DFT results

Q: What does ωB97X-D3(BJ) give for the reactant complex of the gas-phase reaction HfCpCl3 + SiH3OH → Hf(OSiH3)CpCl2 + HCl (singlet; second reactant: a molecular model of a lone silanol, in its smallest model; surface modeled: silica)?
A: The length of the Hf–Cl bond that is cleaved in the reaction is 2.44 angstrom, the Hf-Cl Mayer bond order (bond broken by the reaction) is 0.90, the length of the H–O bond that is cleaved in the reaction is 0.97 angstrom, the H-O Mayer bond order (bond broken by the reaction) is 0.89, the separation of the hafnium and oxygen atoms between which the reaction forms a bond is 2.30 angstrom and the MBO(Hf–O) for the bond formed during the reaction is 0.36.

Q: What does ωB97X-D3(BJ) give for gaseous HfCl2⁺ (doublet, cation of: hafnium dichloride)?
A: The centre-to-ligand Hf–Cl distance is 2.238 angstrom and the ∠Cl–Hf–Cl is 111 degrees.

Task: estimate the ωB97X-D3(BJ) result for gaseous HfCl4(PMe3) (name: tetrachloro(trimethylphosphine)hafnium).
Answer: centre-to-ligand Hf–Cl distance 2.358 angstrom, Hf–P interatomic distance 2.730 angstrom, smallest Cl–Hf–Cl bond angle 99 degrees, largest chlorine–hafnium–chlorine bond angle 118 degrees, smallest chlorine–hafnium–phosphorus angle 81 degrees and largest ∠Cl–Hf–P 180 degrees

Task: estimate the ωB97X-D3(BJ) result for the gas-phase reaction HfCl4 + cyclo[NHSiH2NHSiH2] → Hf(NHSiH2NHSiH2Cl)Cl3 (second reactant: a molecular model of a silazane ring of two Si; surface modeled: silicon nitride).
Answer: internuclear separation of the reacting Hf–Cl bond in the first reactant 2.31 angstrom, Mayer bond index for the Hf-Cl bond that reacts in the first reactant 1.17 and Hf Hirshfeld charge (first reactant) 0.66 e

Task: estimate the ωB97X-D3(BJ) result for gaseous HfCl3(OSiH3) (name: trichloro(siloxo)hafnium).
Answer: centre-to-ligand Hf–Cl distance 2.332 angstrom, Hf–O interatomic distance 1.898 angstrom, smallest Cl–Hf–Cl bond angle 110 degrees, largest chlorine–hafnium–chlorine bond angle 111 degrees, smallest chlorine–hafnium–oxygen angle 108 degrees and largest ∠Cl–Hf–O 109 degrees

Task: estimate the ωB97X-D3(BJ) result for gaseous HfCl2(NH2)2 (name: diamidodichlorohafnium).
Answer: centre-to-ligand Hf–Cl distance 2.359 angstrom, centre-to-ligand Hf–N distance 2.016 angstrom, ∠Cl–Hf–Cl 113 degrees, smallest chlorine–hafnium–nitrogen angle 109 degrees, largest ∠Cl–Hf–N 110 degrees and ∠N–Hf–N 106 degrees

Task: estimate the ωB97X-D3(BJ) result for gaseous HfCl2I (name: dichloroiodohafnium).
Answer: centre-to-ligand Hf–Cl distance 2.324 angstrom, Hf–I interatomic distance 2.657 angstrom, ∠Cl–Hf–Cl 119 degrees and bond angle ∠(Cl–Hf–I) 120 degrees

Task: estimate the ωB97X-D3(BJ) result for the transition state of the gas-phase reaction HfCp2Cl2 + B(OH)(OSiH3)2 → Hf(OB(OSiH3)2)Cp2Cl + HCl (singlet path; second reactant: a molecular model of boron's hydroxyl; surface modeled: silica).
Answer: Hf-Cl distance (breaking bond) 3.33 angstrom, order of the breaking hafnium-chlorine bond from Mayer analysis 0.38, H-O distance (breaking bond) 1.15 angstrom, order of the breaking hydrogen-oxygen bond from Mayer analysis 0.46, forming Hf–O bond length 2.15 angstrom and Mayer bond order (MBO) of the Hf–O bond being formed 0.52

Task: estimate the ωB97X-D3(BJ) result for the transition structure for the gas-phase addition of HfCl$_4$ to the OSiH$_2$OSiH$_2$ ring to form Hf(OSiH$_2$OSiH$_2$Cl)Cl$_3$ (singlet path; second reactant: a molecular model of a siloxane ring of two Si; surface modeled: silica).
Answer: Hf-Cl distance (breaking bond) 2.60 angstrom, order of the breaking hafnium-chlorine bond from Mayer analysis 0.48, Si-O distance (breaking bond) 1.99 angstrom, order of the breaking silicon-oxygen bond from Mayer analysis 0.49, forming Hf–O bond length 2.04 angstrom and Mayer bond order (MBO) of the Hf–O bond being formed 0.67

Task: estimate the ωB97X-D3(BJ) result for the initial adduct of HfCl$_4$ with Si(OH)(NH$_2$)$_3$ in their gas-phase reaction to form Hf(OSi(NH$_2$)$_3$)Cl$_3$ and HCl (singlet; second reactant: a molecular model of a silanol on nitride; surface modeled: silicon nitride).
Answer: length of the Hf–Cl bond that is cleaved in the reaction 2.44 angstrom, Hf-Cl Mayer bond order (bond broken by the reaction) 0.89, length of the H–O bond that is cleaved in the reaction 0.96 angstrom, H-O Mayer bond order (bond broken by the reaction) 0.90, separation of the hafnium and oxygen atoms between which the reaction forms a bond 2.32 angstrom and MBO(Hf–O) for the bond formed during the reaction 0.32